{"formula": "La2Pt4GeAs3", "sg": "P-4m2", "xc": "DFT-r2SCAN", "reflectivity for light of wavelength 450 nm [%]": 45, "reflectivity for light of wavelength 550 nm [%]": 47, "reflectivity for light of wavelength 633 nm [%]": 45, "reflectivity for light of wavelength 650 nm [%]": 45}
{"formula": "CoNi", "sg": "Pnma", "xc": "DFT-r2SCAN", "reflectivity for light of wavelength 450 nm [%]": 68, "reflectivity for light of wavelength 550 nm [%]": 69, "reflectivity for light of wavelength 633 nm [%]": 70, "reflectivity for light of wavelength 650 nm [%]": 71}